DFT results

With HSE06@PBE, we obtain for PbB2GeO6 (R-3, No. 148) a computed smallest direct gap of 5.837 eV.